Calculated properties

Compound; Space group; Method; Result
Y2Fe2RhIr2B4; Fmmm; r2SCAN; formation energy -0.58 eV/atom
Cs4Ga2Se5; P-1; r2SCAN+rVV10; "C24 0.6 GPa; C25 -5.7 GPa; C26 3.7 GPa; C34 5.4 GPa; C35 -2.5 GPa; C36 3.1 GPa"
Sc6FeIn2; P-62m; r2SCAN; "Fe-site V_zz 1.67 ×10²¹ V/m²; EFG asymmetry parameter η at the Fe site 0.00; In-site V_zz 17.7 ×10²¹ V/m²; EFG asymmetry parameter η at the In site 0.00; absolute value of the nuclear quadrupole coupling constant of indium 331 MHz; maximum indium nuclear quadrupole resonance (NQR) frequency 55.1 MHz"
Ru2ZnB2; Cmmm; r2SCAN; bulk modulus B_0 217 GPa
Tl8HgS4; R-3m; r2SCAN+rVV10; "perceptual lightness L* 68; CIE 1976 a* coordinate 2; b* 0.00; metric chroma C*_ab 2"
CoSn(SO4)2; P-1; r2SCAN+U shifted to the HSE06 gap; "refractive index at 589 nm in a direction 10° from the a axis 1.80; refractive index at 589 nm nearly normal to the ac plane 1.81; refractive index n for 589 nm light polarised at 14° to the c axis 1.83"
Rb2CrPu3O12; C2/m; r2SCAN+U; "absolute value of the nuclear quadrupole coupling constant of chromium 8.05 MHz; maximum chromium nuclear quadrupole resonance (NQR) frequency 4.10 MHz"
Mg2AgBi; P4/mmm; r2SCAN; "Mg-site V_zz 0.45 ×10²¹ V/m²; EFG asymmetry parameter η at the Mg site 0.00; absolute value of the nuclear quadrupole coupling constant of magnesium 2.16 MHz; maximum magnesium nuclear quadrupole resonance (NQR) frequency 0.648 MHz; Ag-site V_zz 5.64 ×10²¹ V/m²; EFG asymmetry parameter η at the Ag site 0.00"
LaAg3; P6_3/mmc; r2SCAN; formation energy -0.19 eV/atom
VCr2Fe; F-43m; r2SCAN; calculated band gap 0.00 eV
LaAg2BiO2Se2; P4mm; r2SCAN; energy separation ΔE to the next valence band 0.00 eV
Ce2SF4; R-3m; r2SCAN+U; calculated band gap 1.84 eV
CaY2S4; Pnma; r2SCAN; "n-type DOS effective mass 0.70 m_e; effective density of states in the conduction band at room temperature 1.5e+19 per cm³; gap to the next-higher conduction band 0.20 eV; effective mass (holes) 1.1 m_e; hole density-of-states effective mass 1.6 m_e; effective valence band density of states (300 K) 5.2e+19 per cm³"
Ba6Pt2CuBr3; C2/m; r2SCAN+rVV10; "Br 4p PDOS per atom integrated over occupied states 5.8; mean energy of the filled bromine 4p states measured from the Fermi level -5.43 eV"
Ba2CaPbSe4; P2/m; r2SCAN+rVV10; "closest Ca–Se contact distance 3.04 angstrom; closest Pb–Se contact distance 3.11 angstrom; closest Ba–Se contact distance 3.22 angstrom"
BaSrPuO6; P312; r2SCAN; "Ba 5p PDOS per atom integrated over occupied states 5.9; Ba 5p-band center vs. VBM (occupied states) -10.53 eV; Pu 6d PDOS per atom integrated over occupied states 1.7; Pu 6d-band center vs. VBM (occupied states) -3.10 eV; Pu 5f PDOS per atom integrated over occupied states 4.7; Pu 5f-band center vs. VBM (occupied states) -2.16 eV"
Sc2Pd2Al; C2/c; r2SCAN; "perceptual lightness L* 77; CIE 1976 a* coordinate 4; b* 9; metric chroma C*_ab 10"
Y2FeSi2; Immm; r2SCAN; "average atomic basin volume of yttrium from Bader analysis 16.3 Å^3; average atomic basin volume of iron from Bader analysis 18.6 Å^3; average atomic basin volume of silicon from Bader analysis 23.4 Å^3"
Na2BiIO6; P2_1/c; r2SCAN; "hull distance 0.0 meV/atom; E_coh 3.41 eV/atom; theoretical density 6.07 g/cm^3; formation energy per atom including spin-orbit coupling -1.073 eV/atom"
ThPt4Ge12; Im-3; r2SCAN; "Th 6d PDOS per atom integrated over occupied states 2.5; mean energy of the filled thorium 6d states measured from the Fermi level -3.02 eV; Th 5f PDOS per atom integrated over occupied states 0.6; mean energy of the filled thorium 5f states measured from the Fermi level -1.27 eV; Pt 5d PDOS per atom integrated over occupied states 8.9; mean energy of the filled platinum 5d states measured from the Fermi level -3.92 eV"
CrPdAl2; P4/mmm; r2SCAN; (ρλ)_max (worst transport axis) 21.4 ×10⁻¹⁶ Ω m²
Sn2TeSe3; Pmn2_1; r2SCAN+rVV10; "onset of interband transitions 0.51 eV; solar absorptance α_s (opaque) 64 %; luminous transmittance of a 10 nm thick film 40 %; bandwidth of hyperbolic dispersion 0.00 eV; average interband ε₂ between 800 and 2500 nm 2.6"
IrGa; P2_13; r2SCAN; "mean atoms-in-molecules (AIM) charge on Ir -0.77 e; mean atoms-in-molecules (AIM) charge on Ga 0.77 e"
SrSi23; Pm-3n; r2SCAN; "mean atoms-in-molecules (AIM) charge on Sr 1.40 e; mean atoms-in-molecules (AIM) charge on Si -0.06 e"